According to ωB97M-V/SMD//B3LYP-D4, the aqueous cleavage of the Si-H bond of SiH(SiH3)2-H (a cluster model of silicon) by OH⁻ with N(CH3)4⁺ (explicit solvation by 3 extra waters, 1 molar etchant in preassociated form, associative channel) (remark: this method missed its lab check) has a free energy of the pre-reaction complex with respect to the isolated reactants at 25 °C of 24.0 kJ/mol, a Gibbs free energy change at 25 °C from the separated reactants to transition state 1 (Si-O bond-forming step) of 45.4 kJ/mol, a free energy of intermediate 1 (adduct) at 25 °C with respect to the separated reactants of 29.9 kJ/mol, a relative free energy of the bond-cleaved second intermediate bearing a new group on its center (25 °C, sum of isolated reactants set to zero) of 52.5 kJ/mol and a ΔG of the product complex vs. separated reactants (25 °C) of -52.1 kJ/mol.